Calculations on MgPbZnSe3 (P63mc) (at a pressure of 6 GPa) with DFT-LDA yield a hole mass (harmonic mean over directions) of 0.485 m_e.
With HSEsol, we obtain for Ni2CuSn (Fm-3m) (+1.5% shear strain between [110] and [001]) a calculated band gap of 0.00 eV.